First-principles data

Q: What does r2SCAN give for NiPtCu3 [Pnma]?
A: The site moments (Ni) is 0.49 μB and the site moments (Pt) is 0.03 μB.

Q: What does r2SCAN give for tetragonal LaFeGa6 [P4/mmm]?
A: The mean Bader charge (La) is 1.43 e, the mean Bader charge (Fe) is -0.13 e and the mean Bader charge (Ga) is -0.22 e.

Task: estimate the r2SCAN result for monoclinic CaAlTaO5 [P21/c].
Answer: quadrupole coupling size (Al) 3.11 MHz and highest NQR line (Al) 0.852 MHz

Q: What does r2SCAN give for tetragonal La2Au4InSn3 [P-4m2]?
A: The permittivity at 633 nm (ε1) is -2.0 and the permittivity at 633 nm (ε2) is 23.